Calculated properties

Task: estimate the r2SCAN+U result for rhombohedral CrVF<sub>6</sub> (space group R-3).
Answer: atomic volume 12.0 Å^3/atom